Calculated properties

Task: estimate the DFT (r2SCAN) result for tetragonal MnGeO4 (No. 109) (start: r²SCAN).
Answer: band gap of the r2SCAN run from which G0W0 starts 1.39 eV

Task: estimate the DFT (r2SCAN) result for βII-Li2CoSiO4 (start: r²SCAN).
Answer: band gap of the r2SCAN run from which G0W0 starts 2.18 eV

Q: What does DFT (r2SCAN) give for tetragonal MnFe2S4 (No. 82) (start: r²SCAN)?
A: The band gap of the r2SCAN run from which G0W0 starts is 0.69 eV.

Task: estimate the DFT (r2SCAN) result for monoclinic VF4 (No. 14) (start: r²SCAN).
Answer: band gap of the r2SCAN run from which G0W0 starts 1.54 eV